DFT results

B2GP-PLYP-D3(BJ)//ωB97X-D3(BJ) predicts that the loss of Cl⁻ from SiH<sub>2</sub>Cl<sub>2</sub> on gas-phase electron attachment to leave neutral SiH<sub>2</sub>Cl (remark: not checked against measurements) has a 0 K thermochemical threshold energy of 1.14 eV.
RPBE//rev-vdW-DF2 predicts that the reaction MoO2Cl2* → MoO2Cl* + Cl* on Mo(110) precovered with 10.7 Si per nm² (1.12 nm² cell) has a saddle-point energy with respect to the gaseous reactant of -0.64 eV and an E<sub>TS</sub>(covered) − E<sub>TS</sub>(clean), both relative to the gas phase of 1.76 eV.
RPBE//rev-vdW-DF2 predicts that Ta(NH<sub>3</sub>)F<sub>4</sub>* dissociation to Ta(NH<sub>2</sub>)F<sub>4</sub>* + H* over ε-TaN(10-11) with N termination has a forward barrier E<sub>a</sub>,fwd, referenced to the adsorbed reactant of 1.26 eV.
r2SCAN predicts that the (120) twin interface in monoclinic HfO<sub>2</sub> (remark: not checked against measurements; a lower structure may exist) has a grain boundary energy per unit area of 1.531 J/m² and a GB excess volume per unit area of 0.02 Å.
ωB97X-D3(BJ) gives gaseous Cu(N2) (name: (dinitrogen)copper) an ω_1 (harmonic, 3 modes in ascending order) of 30 cm^-1, an ω_2 (harmonic, 3 modes in ascending order) of 62 cm^-1 and an ω_3 (harmonic, 3 modes in ascending order) of 2489 cm^-1.
r2SCAN+rVV10 predicts that Al,Ge-codoped m-ZrO<sub>2</sub> (P21/c), 6.25% Al and 3.12% Ge per cation site, compensating V_O on 1.56% of O sites (stress-free, one quasi-random Zr29Al2GeO63 cell) has a theoretical density of 5.666 g/cm³ and an effective polar phonon frequency of 346 cm^-1.
r2SCAN-D4//ωB97X-D3(BJ) gives the loss of O⁻ from SnO(OH) on gas-phase electron attachment to leave neutral Sn(OH) (remark: not checked against measurements) a 0 K thermochemical threshold energy of 2.23 eV.
r2SCAN+rVV10 gives an MFM capacitor at 0 V (ferroelectric: Pca21 Hf<sub>0.5</sub>Zr<sub>0.5</sub>O<sub>2</sub> (111), both electrodes: Pt (111)) (6 cation planes thick, ordered alloy, fcc Pt strained to fit the film, abrupt single-domain model, polarization counted from cubic fluorite, at the interface that the polarization points away from) (remark: not checked against measurements; an electrode reconstructed) a surface density of contacts between the film's Zr and the electrode's Pt of 8.8 per nm², a d<sub>min</sub>(Zr_film–Pt_electrode) of 3.09 Å and an average Zr–Pt contact length (Zr in the film, Pt in the electrode) of 3.33 Å.